First-principles data

1. AlEt2Cl adsorbed on bare Cu(111), adsorbed as the whole molecule, 1.14 per square nanometre: rev-vdW-DF2 shortest Cl(adsorbate)-Cu(surface) bond length 2.42 angstrom